Simulation summary

clean (110) facet of W, WF6 adsorbed on a full inhibitor layer of butanethiol (bound by BuSH → C4H9S* + ½ H2; 6.1 per nm²), less one molecule per cell,, 1.48 nm² periodic slab model by transition-state theory on optB88-vdW//r2SCAN+rVV10 (remark: not checked against measurements; the inhibitors move aside, over an unknown barrier; the reference layer relaxed to a lower form; with estimated vibrations) → molecular desorption activation energy from the local Arrhenius slope at 400 °C 1.68 eV, common logarithm of k_des in s⁻¹ for the molecularly adsorbed species leaving intact at 250 °C 1.5, common logarithm of k_des in s⁻¹ for the molecularly adsorbed species leaving intact at 400 °C 5.1, common logarithm of k_des in s⁻¹ for the molecularly adsorbed species leaving intact at 550 °C 7.4
clean (0001) facet of Ru, reaction HfCp2Me2 → C12H15Hf* + H* (by C-H scission; HfCp2Me2 = bis(cyclopentadienyl)dimethylhafnium) at a full inhibitor layer of butanal (bound by butanal → C4H7O* + ½ H2; 3.8 per nm²), at a gas pressure of 10 Pa, in a 1.57 nm² simulation cell by transition-state theory on r2SCAN+rVV10 (remark: not checked against measurements; assumes that the H is carried off; the inhibitors move aside, over an unknown barrier; with estimated vibrations) → common logarithm of the net per-site reaction rate in s⁻¹ at 150 °C, competition from other reactions ignored -17.1, common logarithm of the net per-site reaction rate in s⁻¹ at 250 °C, competition from other reactions ignored -14.5, common logarithm of the net per-site reaction rate in s⁻¹ at 350 °C, competition from other reactions ignored -12.7
amorphous HfO2 with 6.7 OH per nm², reaction MoCl5 → MoCl4* + Cl* at a full inhibitor layer of acetylacetone (enol) (bound by Hacac + OH* → C5H7O2* + H2O; 3.3 per nm²), 1.19 nm² cell, gas at 10 Pa by transition-state theory on r2SCAN+rVV10 (remark: not checked against measurements; an electron may have moved between the precursor and the surface; from a constrained structure, not a true saddle; in the adsorbed product the ligand only bridges to the surface; one patch of a glass that a learned potential made; the adsorbed precursor is ionized, so this holds only at about one per cell; the product can fall back, so it assumes a further step that takes 1 s; the top may be a constrained point on the way into the layer; the top of the way in, as none of the reaction's own was located; with estimated vibrations) → common logarithm of the net per-site reaction rate in s⁻¹ at 250 °C, competition from other reactions ignored -17.2, common logarithm of the net per-site reaction rate in s⁻¹ at 400 °C, competition from other reactions ignored -16.5, common logarithm of the net per-site reaction rate in s⁻¹ at 550 °C, competition from other reactions ignored -16.0
clean (111) facet of Cu, (2,4-dimethylpentadienyl)(ethylcyclopentadienyl)ruthenium adsorbed on a full inhibitor layer of acetic acid (bound by AcOH → C2H3O2* + ½ H2; 6.7 per nm²), at a gas pressure of 10 Pa, in a 1.48 nm² simulation cell by transition-state theory on rev-vdW-DF2//r2SCAN+rVV10 (remark: not checked against measurements; with estimated vibrations) → log10 of the equilibrium fractional coverage of the molecular (non-dissociated) precursor state at 250 °C, ignoring its reactions -12.2
a-SiO2 (4.1 OH/nm²), reaction [C4H10O3P]* + Mo(PhEt)2 → [C4H10O3P]Mo(PhEt)* + PhEt (Mo(PhEt)2 = bis(ethylbenzene)molybdenum) at a full inhibitor layer of butylphosphonic acid (bound by BuPO3H2 + OH* → PC4H10O3* + H2O; 3.4 per nm²), less one molecule per cell,, at a gas pressure of 10 Pa, in a 1.45 nm² simulation cell by transition-state theory on r2SCAN+rVV10 (remark: not checked against measurements; no saddle was found; one patch of a glass that a learned potential made; the products lie above the transition state; the slab has a lower form; with estimated vibrations) → log10 of the fraction of impinging molecules that react at 250 °C -24.3
bare TiN(100), reaction Ru(EtCp)(NC4H4) → C11H12NRu* + H* (by C-H scission, with the H going to the surface's N; Ru(EtCp)(NC4H4) = (ethylcyclopentadienyl)(pyrrolyl)ruthenium), 1.16 nm² cell by r2SCAN+rVV10 (remark: crowded by its periodic images) → dTS(H–N) of the bond formed in the reaction 1.26 angstrom, dTS(C–H) of the bond cleaved in the reaction 1.47 angstrom, lower bound on the imaginary frequency of the transition state 1185 cm⁻¹
a-Si3N4 with 4.3 NH2/nm² and 4.3 NH/nm², dicobalt hexacarbonyl tert-butylacetylene adsorbed, 1.16 nm² periodic slab model by transition-state theory on rev-vdW-DF2//r2SCAN+rVV10 (remark: not checked against measurements; a lower, reacted state exists; one patch of a glass that a learned potential made; the slab has a lower form) → molecular desorption activation energy from the local Arrhenius slope at 250 °C 0.71 eV, common logarithm of k_des in s⁻¹ for the molecularly adsorbed species leaving intact at 150 °C 10.2, common logarithm of k_des in s⁻¹ for the molecularly adsorbed species leaving intact at 250 °C 11.9, common logarithm of k_des in s⁻¹ for the molecularly adsorbed species leaving intact at 350 °C 13.0